Crystal	Case	Method	Remark	Electron binding energy of occupied level 2, numbered downward from the highest with degenerate levels taken together [eV]	Electron binding energy of occupied level 3, numbered downward from the highest with degenerate levels taken together [eV]	Electron binding energy of occupied level 4, numbered downward from the highest with degenerate levels taken together [eV]	Electron binding energy of occupied level 5, numbered downward from the highest with degenerate levels taken together [eV]	Electron binding energy of occupied level 6, numbered downward from the highest with degenerate levels taken together [eV]	Electron binding energy of occupied level 7, numbered downward from the highest with degenerate levels taken together [eV]
gaseous SbH(NEtMe)2	name: bis(ethylmethylamido)hydridoantimony	G0W0@ωB97X-D3(BJ)//ωB97X-D3(BJ)	not checked against measurements	8.7	9.3	11.4	11.6	12.4	13.0